## amorphous InGaZnO_x (In/Ga/Zn molar ratio 2/1/3), Zn atom (bonded to 5 O at 1.95 to 2.25 Å), melt-quench model no. 4, without defects
r²SCAN with semicore states results
remark: such values missed their lab check; a learned potential made the glass
⁶⁷Zn quadrupole coupling constant (C_Q): 28.6 MHz

## amorphous Ga-Zn oxide (Ga:Zn = 2:1), Ga atom (bonded to 4 O; 3.79 Å from the defect) at an O vacancy with one H 2.2 Å away (charge -1; as H on metal; the missing O was bonded to 2 Ga and 1 Zn; the metals nearest to the vacant site are Ga at 1.2 Å, Zn at 1.9 Å, Ga at 2.4 Å, Ga at 2.7 Å and Zn at 3.1 Å)
DFT (r2SCAN) results
remark: not checked against measurements; a learned potential made the glass; metals trap two of the electrons; without the cell's charged background, about 0.2 eV higher per unit of positive charge; with the core hole its sign may differ
initial-state Ga 1s core-level shift (CLS) from the mean Ga binding energy in the defect-free film: 0.56 eV
ΔEB(Ga 1s, initial state) with respect to the same site in the defect-free cell: 0.11 eV

## amorphous Ga-Zn mixed oxide with a molar Ga-to-Zn ratio of 1:5, Zn atom (bonded to 4 O; 3.77 Å from the defect) at an O vacancy holding one H (charge +1; as H on metal; the missing O was bonded to 5 Zn; nearest metals Zn at 2.1 Å, Zn at 2.1 Å, Zn at 2.4 Å, Zn at 2.4 Å and Zn at 2.8 Å)
DFT (r2SCAN) results
remark: such values missed their lab check; a learned potential made the glass
⁶⁷Zn quadrupole coupling constant (C_Q): -19.2 MHz
quadrupolar asymmetry: 0.76

## wet-etch step in which OH⁻ breaks the Ge-O bond of GeH3-OH in water, with 3 extra explicit water molecules and 1 M etchant, via an associative route
PBE0-D3(BJ)/SMD//B3LYP-D4 results
remark: this method missed its lab check; the change with temperature is unreliable
lg(k/s⁻¹) per bond from Eyring theory at 80 °C and c(etchant) = 1 mol/L: 5.9

## the reaction MoO2Br2* + Si* → MoO2Br* + SiBr* on Si-terminated Mo3Si(110) precovered with 8.9 Si per nm², 1.35 nm² cell
rev-vdW-DF2 results
remark: this method missed its lab check on clean surfaces' barriers; the surface itself rearranges; only an estimate, as no saddle converged
reaction barrier referenced to the separately adsorbed reactants: 0.22 eV
transition-state destabilization relative to the clean surface, both energies referenced to the gas (positive = less stable): 0.28 eV

## AlAs (#216), cleavage on the (111) plane, interlayer spacing 2.46 Å at the cut, Al termination on one face and As on the other
DFT (r2SCAN) results
remark: not checked against measurements; may depend on the slab's thickness
relaxed cleavage energy (sum over both faces, 1×1 cell): 3.05 J m⁻²
sum of the unrelaxed surface energies of the two cleavage faces (γ1 + γ2): 3.14 J m⁻²
rigid decohesion energy per bond crossing the cleavage plane: 2.74 eV

## CdTe, chlorine-vacancy pair (Cl_{Te}–V_{Cd}), energetically preferred configuration in each charge state
DFT (r2SCAN) results
remark: not checked against measurements
V_rel (q = -1, EF = VBM): -31.6 Å³
relaxation volume in charge state -1 with the Fermi level at the conduction band minimum: -44.4 Å³
dE_f/dε_∥ ((001) biaxial strain, tension positive, charge state -1, EF = E_VBM): 52 meV/%
strain derivative of the defect formation energy for uniaxial stress along [110] (tensile strain positive), charge state -1, EF at the VBM, minimum over defect orientations: 19 meV/%
strain coefficient of the formation energy (tension positive) for uniaxial loading along [110] with free lateral relaxation, most positive over orientations, charge -1, Fermi level at EV: 34 meV/%

## NbN (#187), rhodium diffusion via vacancies, substituting for N, as a complex with a vacant N site
RPBE on r²SCAN geometries results
remark: not checked against measurements
solute–vacancy binding energy (positive = attractive): 0.85 eV

## C (#227), magnesium-silicon pair (Mg_{C}–Si_{C}), charge -1, spin 1/2, about Cs symmetry, nucleus: C with 2 C at 1.44 to 1.45 Å, 1 Mg at 1.80 Å and 1 Si at 1.94 Å, with the most spin
PBEsol on HSE06 geometries results
isotropic ¹³C hyperfine coupling constant: 78.1 MHz
dipolar part of the ¹³C hyperfine interaction, (A∥ − A_iso)/2: 46.2 MHz
Voronoi atomic spin population ρ: 0.385 electrons

## H-covered Ge(001)-2×1, neutral In atom on Ge's site, 1.28 nm² cell
r²SCAN+rVV10 results
mean bond distance from In in the top atomic layer to neighbouring host atoms: 2.67 Å
average In–host bond length for In in the second atomic layer: 2.61 Å
d̄(In–host), third layer, inter-row site: 2.59 Å
mean indium–host bond length in the third atomic layer under a dimer row: 2.58 Å
mean In–host bond distance at a fourth-layer site between the dimer rows: 2.58 Å
mean bond length of In to its host neighbors in the fourth layer below a dimer row: 2.54 Å

## outward diffusion of C at the ferromagnetic Ni(111) surface, carbon at 2.1 atoms per nm², moving from its lowest energy minimum at depths of 2.15 to 4.3 Å to its lowest at depths up to 2.15 Å
rev-vdW-DF2 + harmonic transition-state theory results
remark: this method missed its lab check
decimal logarithm of the rate constant k in reciprocal seconds at 200 °C: -7.4
decimal logarithm of the rate constant k in reciprocal seconds at 300 °C: -3.9
decimal logarithm of the rate constant k in reciprocal seconds at 400 °C: -1.3

## bilayer of H-MoSeTe (Se-Mo-Te from the bottom) on H-MoSeTe (Te-Mo-Se from the bottom) sliding from AbA BcB to AbA CaC stacking, stacking listed bottom to top, anions in uppercase
DFT (LDA) results
remark: not checked against measurements
single-layer 2D elastic constant C11: 110.0 N/m
single-layer 2D elastic constant C12: 22.2 N/m